Calculated properties

| Formula | Space group | Functional | Result |
|---|---|---|---|
| Ba$_3$Pd$_3$Ge | Cmcm, No. 63 | DFT (r2SCAN) | states at the Fermi level per eV per atom of its element (Ba 5d) 0.67; states at the Fermi level per eV per atom of its element (Pd 4d) 0.29; states at the Fermi level per eV per atom of its element (Ge 4s) 0.057; states at the Fermi level per eV per atom of its element (Ge 4p) 0.96 |
| Ti6Nb5Pt | Immm | DFT (r2SCAN) | states at the Fermi level per eV per atom of its element (Ti 3d) 1.40; states at the Fermi level per eV per atom of its element (Nb 4d) 1.27; states at the Fermi level per eV per atom of its element (Pt 5d) 0.19 |
| Cu$_6$NbO$_8$ | F222, No. 22 | r²SCAN+U | states at the Fermi level per eV per atom of its element (Cu 3d) 0.074; states at the Fermi level per eV per atom of its element (Nb 4d) 0.037; states at the Fermi level per eV per atom of its element (O 2p) 0.021 |
| Hf$_2$ReRh | Fm$\bar{3}$m, No. 225 | DFT (r2SCAN) | states at the Fermi level per eV per atom of its element (Hf 5d) 0.14; states at the Fermi level per eV per atom of its element (Re 5d) 0.10; states at the Fermi level per eV per atom of its element (Rh 4d) 0.26 |